Computed values

| Formula | Space group | Theory | Result | lab value |
|---|---|---|---|---|
| ThTe$_2$ | #189 | r2SCAN+rVV10 | magnetic moment 0.0 μB/atom | - |
| AlZnSc | #74 | linear response in PBEsol | electron-phonon coupling λ 0.36 | - |
| ordered Mg$_{0.5}$Hg$_{1.5}$F$_3$ | #155 | DD-r2SCANH with spin-orbit coupling | excess of the least direct gap over the band gap by DD-r2SCANH 0.26 eV | - |
| monoclinic CsLa(CN2)2 | #5 | DFT-r2SCAN | volume 20 Å³/atom | - |
| Pt$_3$PdHgS$_5$ | #5 | r2SCAN+rVV10 | formation energy -0.4 eV/atom | - |
| Pb$_2$NaBr$_5$ | #15 | DD-r2SCANH with spin-orbit coupling | excess of the least direct gap over the band gap by DD-r2SCANH 0.15 eV | - |
| InBO$_2$ | #166 | DFT-HSE06 | theoretical least direct gap 1.25 eV | - |
| tetragonal PdO | #131 | DFT-HSE06 | theoretical band gap 0.9 eV | optical gap 0.6 eV (298 K, diffuse reflectance) |